According to DFT-LDA, the (001) surface of KHSeO3 [P-1] (11.7 Å film) has an electron affinity of 1.37 eV.